DFT results

Q: What does r2SCAN+rVV10//rev-vdW-DF2 give for the reaction Ru(CH3)Cp(CO)2(g) + chd(g) → Ru(s) + C6H6(g) + CpH(g) + 2 CO(g) + CH4(g) (chd: 1,3-cyclohexadiene) (remark: this method missed its lab check, putting depositions too far uphill)?
A: The electronic reaction energy is 0.97 eV, the reaction free energy with each gas at 1 bar (200 °C) is -1.19 eV, the reaction free energy with each gas at 1 bar (300 °C) is -1.60 eV and the reaction free energy with each gas at 1 bar (400 °C) is -2.00 eV.

Q: What does RPBE//rev-vdW-DF2 give for the reaction MoO2(acac)2(g) + 9 H2(g) → Mo(s) + 5 C2H4(g) + 6 H2O(g) (acac: acetylacetonate) (remark: this method missed its lab check, putting depositions too far uphill)?
A: The electronic reaction energy is -0.13 eV, the reaction free energy with each gas at 1 bar (200 °C) is -0.87 eV, the reaction free energy with each gas at 1 bar (300 °C) is -1.27 eV and the reaction free energy with each gas at 1 bar (400 °C) is -1.62 eV.